DFT results

HSE06-D3(BJ)//r2SCAN+rVV10 run on InN(0001) with H background coverage around the reaction site, reaction CH3* + H* → CH2* + H2(g) (elimination from an adsorbed fragment; the group's H leaves with the other site's H) at two neighbouring top atoms (In-CH3 and In-H), θ_H = 0.75 ML, cell area 1.30 nm² (remark: not checked against measurements) finished: forward reaction barrier, Ea,fwd = 2.30 eV, energy barrier of the reverse surface reaction, from adsorbed products = 0.73 eV
r2SCAN on r2SCAN+rVV10 geometries run on bare Ir(111), intact adsorbed tBuNH2, coverage 0.98 per nm² finished: Φ (with adsorbate) = 4.12 eV
rev-vdW-DF2 run on Ru(tmm) adsorbed on Al/Ru-terminated RuAl(110), tmm: trimethylenemethane (remark: this method missed its lab check) finished: formation energy E_f with respect to solid ruthenium and gaseous CH₄ and H₂ = 3.88 eV
detailed balance with unit sticking on r2SCAN+rVV10//rev-vdW-DF2 run on CH3C(CH2)CH3 adsorbed on Al-terminated NiAl(100) (remark: the same calculation in rev-vdW-DF2 missed its lab check on binding energies) finished: base-10 logarithm of the desorption rate constant in s⁻¹ at 200 °C = -0.3, base-10 logarithm of the desorption rate constant in s⁻¹ at 300 °C = 2.8, base-10 logarithm of the desorption rate constant in s⁻¹ at 400 °C = 4.9
r2SCAN+rVV10 run on P21/c ZrO₂ with 6.25% of the cations replaced by Ba and 12.5% by Ta, zero pressure, one Zr₂₆Ta₄Ba₂O₆₄ SQS finished: average low-frequency dielectric constant at constant strain = 22.8, smallest principal static relative permittivity, strain-clamped = 17.9, intermediate principal component of the static permittivity tensor (clamped) = 24.6, ε_max^S (static, largest principal value) = 26.1
r2SCAN run on amorphous mixed oxide of indium, gallium and zinc in the atomic proportions 2:3:1, In atom (bonded to 6 O; 3.70 Å from the defect) at an O vacancy with one H 6.0 Å away (charge -1; as H on metal; the missing O was bonded to 1 In and 2 Ga; the metals nearest to the vacant site are In at 2.0 Å, Zn at 2.3 Å, Ga at 2.5 Å, Ga at 3.0 Å and In at 3.1 Å) (remark: such values missed their lab check, which had only other elements; a learned potential made the glass; it may ionize in a larger cell; metals trap two of the electrons, and in HSE06 such forms are almost never as stable as charge +1) finished: ¹¹⁵In NQCC (C_Q) = 153 MHz, EFG asymmetry parameter η = 0.44
r2SCAN+rVV10 + harmonic transition-state theory on rescaled r2SCAN geometries and vibrations run on tetragonal niobium trialuminide (I4/mmm), diffusion of interstitial N, parallel to the (001) plane, where diffusion is fastest, p(N₂) = 1 bar, dilute limit, compound formation neglected (remark: not checked against measurements) finished: log10 permeability in atoms/(m·s) at 100 °C = -6.6, log10 permeability in atoms/(m·s) at 400 °C = 4.4, log10 permeability in atoms/(m·s) at 800 °C = 9.6
HSE06 on r2SCAN geometries run on amorphous mixed oxide of indium, gallium and zinc in the atomic proportions 3:1:1, O atom (bonded to 1 In, 1 Ga and 2 Zn; 2.92 Å from the defect) at interstitial H (charge -1; as H on metal; nearest metals In at 1.9 Å, In at 2.2 Å, Ga at 2.8 Å, Zn at 2.9 Å and In at 2.9 Å) (remark: such values missed their lab check; a learned potential made the glass; usually not the lowest form at this charge) finished: NQCC C_Q for ¹⁷O = -3.18 MHz
r2SCAN+rVV10 run on non-crystalline SiO₂ with free OH at an areal density of 1.4 nm⁻², etch step (*O)2SiF2 + H2O(g) → (*O)SiF2(OH) + *OH (H2O breaking the Si-O back bond; once the site has reacted with 1 HF), site: Si, initial bonds: F 1.58 Å, F 1.58 Å, O 1.59 Å, O 1.61 Å, bond broken: 1.61 Å, cell area: 1.45 nm² (remark: one patch of a glass that a learned potential made; one site of one small amorphous model; the surface is metastable, as it has a lower form) finished: highest occupied orbital energy of the initial slab on the absolute vacuum scale = -8.19 eV, slab LUMO energy vs. vacuum before the reaction step = -2.19 eV, change in surface-normal dipole per cell at the TS vs. the pre-reaction surface (outward positive) = -0.34 e Å
r2SCAN+rVV10 run on MFM capacitor at V = 0 (film: Pca21 Hf₀.₅Zr₀.₅O₂ (001), both electrodes: RuO₂ (100) with O termination), 8 cation planes thick, ordered alloy, rutile RuO2 strained to fit the film, abrupt single-domain model, polarization counted from cubic fluorite, with 1/2 O removed and 1/2 F added for each outermost cation at its top interface, polarized away from the top interface (remark: not checked against measurements) finished: normal component of the zero-field polarization for the geometry of the film's central layers, measured from centrosymmetric cubic fluorite = 41.5 μC/cm2, out-of-plane strain εzz in the middle of the film (vs. bulk at the same in-plane lattice constants) = 0.3 %, mean bulk cation–anion polar displacement along the out-of-plane direction = 0.29 Å
ωB97M-V//ωB97X-D3(BJ) run on gas-phase ion-pair formation e⁻ + P(NH2)(OtBu)2 → P(NH2)(OtBu)⁺ + OtBu⁻ + e⁻ (remark: not checked against measurements) finished: thermodynamic energy threshold E_thr at 0 K = 7.90 eV
HSE06 run on Ge on Si's site near the interface of pseudomorphic Si0.5Ge0.5 on Si(001), 0.7 Å into the Si from interface 1, at a site bonded to 1 Ge + 3 Si, Fermi level at the VBM of Si0.5Ge0.5, against Ge and Si (remark: one site in one model; not checked against measurements) finished: E_form(q = 0) = 0.04 eV
HSE06 run on Ga vacancy with added 3 H near the interface of Al2O3 on As-terminated In0.5Ga0.5As(001), top interface Al₂O₃/In₀.₅Ga₀.₅As(001) with As termination, no. 1, 5.4 Å on the In₀.₅Ga₀.₅As side (remark: one site in one model; a metastable level; this method missed its lab check) finished: Et − Ev (+2/+1), In₀.₅Ga₀.₅As = 0.11 eV
rev-vdW-DF2//r2SCAN+rVV10 run on 4H-SiC(000-1), with one H on each top C atom, after adsorbing 2.0 H per nm², removal of one surface atom as SiH(g), 0.98 nm² cell (remark: not checked against measurements; a rebuilt layer, which a real surface needn't reach; an upper bound; on the hexagonally stacked one of this polytype's two terraces) finished: removal energy at the easiest site found, with any ligands taken from the surface = 9.13 eV
r2SCAN run on orthorhombic SnCu₃ (Pmmn), Strukturbericht D0_a, b < c < a setting, shearing along [100] on (010), other stresses held at zero finished: Cu–Cu distance for the most elongated Cu–Cu neighbor pair under 0% shear strain = 2.625 Å, Cu–Cu distance for the most elongated Cu–Cu neighbor pair under 1.4% shear strain = 2.643 Å, Cu–Cu distance for the most elongated Cu–Cu neighbor pair under 3.5% shear strain = 2.676 Å, Cu–Cu distance for the most elongated Cu–Cu neighbor pair under 7% shear strain = 2.740 Å, Cu–Cu distance for the most elongated Cu–Cu neighbor pair under 10.5% shear strain = 2.811 Å, Cu–Cu distance for the most elongated Cu–Cu neighbor pair under 14% shear strain = 2.896 Å
harmonic transition-state theory on RPBE//rev-vdW-DF2 run on SiH₄* dissociation into SiH₃* and H* on the Si-terminated (112) surface of tetragonal MoSi₂ with 4.8 preadsorbed Cl atoms per nm², supercell area of 1.24 nm² (remark: the saddle has no imaginary mode on a rigid slab; any barrier to entering the layer is left out) finished: log10(reaction probability per collision from the gas) at 300 °C, site blocking by the layer ignored = -11.4
PBEsol run on cubic AlMo₃ (Pm3̄n), Cr₃Si-type, (011)[100] shear, other stress components relaxed finished: true shear stress at a shear strain of 1.4% = 1.56 GPa, true shear stress at a shear strain of 3.5% = 3.89 GPa, true shear stress at a shear strain of 7% = 7.70 GPa, true shear stress at a shear strain of 10.5% = 11.3 GPa, true shear stress at a shear strain of 14% = 14.7 GPa, true shear stress at a shear strain of 17.5% = 17.8 GPa
r2SCAN+rVV10 run on rearranged fluorinated h-La₂O₃(0001) (with F) with 3.3 nm⁻² of O each swapped for 2 F, removal of one surface atom as LaF3(g), 1.20 nm² supercell (remark: not checked against measurements; a rebuilt layer, which a real surface needn't reach; an upper bound; the slab may be too thin) finished: removal energy at the easiest site found, with any ligands taken from the surface = 5.48 eV
TASK on r2SCAN+rVV10 geometries run on MFM capacitor at V = 0 (film: Pca21 Hf₀.₅Zr₀.₅O₂ (001), both electrodes: TiN (111) with Ti termination), 8 cation planes thick, ordered alloy, rock-salt TiN strained to fit the film, abrupt single-domain model, polarization counted from cubic fluorite, with 1/2 F added for each outermost cation at its top interface (remark: not checked against measurements; sensitive to spin; such voltages were far off in lab checks, mostly with the wrong sign) finished: top-minus-bottom electron barrier asymmetry at D = 0, expressed as a voltage = 0.09 V
PBEsol run on polar orthorhombic (Pca21) HfO₂ with N on 3.12% of the anion sites and H on 3.12% of the anion sites, Hf₃₂O₆₀N₂H₂ cell at its equilibrium lattice parameters (remark: not checked against measurements) finished: lattice parameter a = 5.222 Å, b-axis lattice constant = 5.020 Å, cell length c = 5.054 Å
HSE06 on r2SCAN geometries run on amorphous In-Ga-Zn oxide (In:Ga:Zn = 1:3:6), Ga atom (bonded to 5 O; 3.53 Å from the defect) at an O vacancy holding one H (charge -1; as H on metal; the missing O was bonded to 1 In, 1 Ga and 2 Zn; nearest metals Zn at 1.5 Å, Ga at 1.7 Å, Zn at 2.0 Å, In at 2.6 Å and Ga at 3.5 Å) (remark: such values missed their lab check; a learned potential made the glass; metals trap two of the electrons, and in HSE06 such forms are almost never as stable as charge +1) finished: gallium-71 quadrupolar coupling C_Q = 26.3 MHz
r2SCAN run on 2H-tungsten disulfide, interstitial H complexed with a W-site vacancy, 2H polytype, at the measured lattice, charge -2, Cs symmetry, local vibrational mode: the 2nd highest of 3, a bend or wag of H across its bond to S finished: H→D isotope shift of the defect's harmonic vibrational frequency = -196.5 1/cm, harmonic frequency ratio r = ω(H)/ω(D) for deuterium substitution of the defect's hydrogen = 1.382, harmonic isotope shift for ³²S → ³⁴S at an S atom 1.35 Å from the defect's H = -0.7 1/cm
ωB97M-V/SMD//B3LYP-D4 run on first intermediate in the aqueous oxidation of the In-As bond of In(OH)₂(H₂O)-AsH₂ (a cluster model of InAs) by H₂O₂, no further explicit waters, etchant at 1 mol/L, multistep oxidation; at this point: with the bond whole and no new group other than water on the metal after the oxidant has split finished: In-As WBO (bond to leaving group) = 0.70, partial charge on the central In from IAO population analysis = 1.43 e, leaving-arsenic IAO charge = 0.84 e
PBEsol ΔSCF on HSE06 geometries run on amorphous Al₂O₃ on an amorphous InGa₃Zn₂O₈ substrate, In atom (bonded to 6 O at 2.07 to 2.43 Å; bonded to the added O; 5.6 Å into the amorphous InGa3Zn2O8 from the other interface) at interstitial O (charge 0; 6.4 Å into the amorphous InGa3Zn2O8 from the interface) in a stack (remark: atoms' shifts narrowly missed their lab check; one small model of the interface; includes a wider rearrangement of the stack; atoms move off their sites) finished: ΔBE(In 3d) vs. the interior mean of defect-free amorphous InGa₃Zn₂O₈ = 0.20 eV, In 3d ΔBE (initial-state part, ref. mean BE inside a-InGa₃Zn₂O₈ without the defect) = 0.18 eV, final-state term in ΔEB(In 3d), taking the interior mean of the defect-free amorphous InGa₃Zn₂O₈ as zero = 0.02 eV